When vacancy-compensated Sr-doped Pca2₁ HfO2, Sr on 6.25% of cation sites and vacancies on 3.12% of O sites (clamped to the polar phase's (001) plane at +2% biaxial strain, in its own lowest orientation, one quasi-random Hf30Sr2O62 cell) is calculated with r2SCAN+rVV10, the average QTAIM atomic charge of Sr is 1.60 e, the average QTAIM atomic charge of Hf is 2.72 e and the average QTAIM atomic charge of O is -1.37 e.
We ran r2SCAN+rVV10 on monoclinic P21/c Hf0.5Zr0.5O2 with 3.12% Sr substitution on the cation sublattice and, on the O sublattice, 1.56% charge-compensating plus 1.56% uncompensated vacancies (stress-free, one quasi-random Zr16Hf15SrO62 cell) and found that its average QTAIM atomic charge of Sr is 1.53 e, its average QTAIM atomic charge of Hf is 2.68 e, its average QTAIM atomic charge of Zr is 2.64 e and its average QTAIM atomic charge of O is -1.35 e.